optB88-vdW//rev-vdW-DF2 gives the reaction CoCp(CO)2(g) + 12 H2O(g) → Co(s) + 7 CO2(g) + 29/2 H2(g) (remark: this method missed its lab check, putting depositions too far uphill) a ΔE$_{rxn}$ (electronic) of 3.54 eV, a free energy of reaction, ΔG$_{r}$, at 200 °C and a partial pressure of 1 bar for each gas of -3.05 eV, a free energy of reaction, ΔG$_{r}$, at 300 °C and a partial pressure of 1 bar for each gas of -3.90 eV and a free energy of reaction, ΔG$_{r}$, at 400 °C and a partial pressure of 1 bar for each gas of -4.79 eV. RPBE//rev-vdW-DF2 gives the reaction Ru(EtCp)(dmpd)(g) + 9 CH3OH(g) → Ru(s) + 9 CO(g) + 14 CH4(g) (dmpd: 2,4-dimethylpentadienyl) (remark: this method missed its lab check, putting depositions too far uphill) a ΔE$_{rxn}$ (electronic) of -3.26 eV, a free energy of reaction, ΔG$_{r}$, at 200 °C and a partial pressure of 1 bar for each gas of -13.35 eV, a free energy of reaction, ΔG$_{r}$, at 300 °C and a partial pressure of 1 bar for each gas of -15.16 eV and a free energy of reaction, ΔG$_{r}$, at 400 °C and a partial pressure of 1 bar for each gas of -16.94 eV. r2SCAN+rVV10//rev-vdW-DF2 predicts that the reaction Ni(EtCp)2(g) + 7 N2H4(g) → Ni(s) + 14 HCN(g) + 16 H2(g) (remark: this method missed its lab check, putting depositions too far uphill) has a ΔE$_{rxn}$ (electronic) of 19.23 eV, a free energy of reaction, ΔG$_{r}$, at 200 °C and a partial pressure of 1 bar for each gas of 0.17 eV, a free energy of reaction, ΔG$_{r}$, at 300 °C and a partial pressure of 1 bar for each gas of -2.88 eV and a free energy of reaction, ΔG$_{r}$, at 400 °C and a partial pressure of 1 bar for each gas of -5.97 eV. optB88-vdW//rev-vdW-DF2 gives the reaction Pt(CH3)2(cod)(g) + 10 NH3(g) → Pt(s) + 10 HCN(g) + 19 H2(g) (cod: 1,5-cyclooctadiene) (remark: this method missed its lab check, putting depositions too far uphill) a ΔE$_{rxn}$ (electronic) of 21.10 eV, a free energy of reaction, ΔG$_{r}$, at 200 °C and a partial pressure of 1 bar for each gas of 5.31 eV, a free energy of reaction, ΔG$_{r}$, at 300 °C and a partial pressure of 1 bar for each gas of 2.91 eV and a free energy of reaction, ΔG$_{r}$, at 400 °C and a partial pressure of 1 bar for each gas of 0.46 eV. RPBE//rev-vdW-DF2 predicts that the overall reaction MoCl$_{5}$(g) + (9/4) Si$_{2}$H$_{6}$(g) = MoSi$_{2}$(s) + (5/2) SiCl$_{2}$(g) + (27/4) H$_{2}$(g) (remark: this method missed its lab check, putting depositions too far uphill) has a ΔE$_{rxn}$ (electronic) of -1.39 eV, a free energy of reaction, ΔG$_{r}$, at 200 °C and a partial pressure of 1 bar for each gas of -4.98 eV, a free energy of reaction, ΔG$_{r}$, at 300 °C and a partial pressure of 1 bar for each gas of -5.65 eV and a free energy of reaction, ΔG$_{r}$, at 400 °C and a partial pressure of 1 bar for each gas of -6.33 eV. r2SCAN+rVV10//rev-vdW-DF2 gives the reaction Rh(EtCp)(CO)2(g) + 5/14 CH3CH(CH3)OH(g) → Rh(s) + 5/7 cyclo[C(CHCH3)CHCHCHCH](g) + 5/14 CH3C(CH2)OH(g) + 2 CH2CO(g) (remark: this method missed its lab check, putting depositions too far uphill) a ΔE$_{rxn}$ (electronic) of 3.05 eV, a free energy of reaction, ΔG$_{r}$, at 200 °C and a partial pressure of 1 bar for each gas of 1.47 eV, a free energy of reaction, ΔG$_{r}$, at 300 °C and a partial pressure of 1 bar for each gas of 1.19 eV and a free energy of reaction, ΔG$_{r}$, at 400 °C and a partial pressure of 1 bar for each gas of 0.90 eV. optB88-vdW//rev-vdW-DF2 gives the reaction Ru(acac)3(g) + Al(CH3)3(g) → RuAl(s) + Hacac(g) + 2 CH3CCC(CH3)O(g) + 3/2 HCHO(g) + 3/2 CH4(g) + 1/2 H2O(g) (Hacac: acetylacetone (enol), acac: acetylacetonate) (remark: this method missed its lab check, putting depositions too far uphill) a ΔE$_{rxn}$ (electronic) of 3.76 eV, a free energy of reaction, ΔG$_{r}$, at 200 °C and a partial pressure of 1 bar for each gas of -0.05 eV, a free energy of reaction, ΔG$_{r}$, at 300 °C and a partial pressure of 1 bar for each gas of -0.78 eV and a free energy of reaction, ΔG$_{r}$, at 400 °C and a partial pressure of 1 bar for each gas of -1.50 eV. RPBE//rev-vdW-DF2 gives the reaction Cu(dmap)2(g) + 2 Al(CH3)3(g) → Cu(s) + 2 Al(dmap)(CH3)2(g) + 2 CH3(g) (dmap: 1-dimethylamino-2-propoxide) (remark: this method missed its lab check, putting depositions too far uphill) a ΔE$_{rxn}$ (electronic) of -0.95 eV, a free energy of reaction, ΔG$_{r}$, at 200 °C and a partial pressure of 1 bar for each gas of -1.48 eV, a free energy of reaction, ΔG$_{r}$, at 300 °C and a partial pressure of 1 bar for each gas of -1.57 eV and a free energy of reaction, ΔG$_{r}$, at 400 °C and a partial pressure of 1 bar for each gas of -1.66 eV.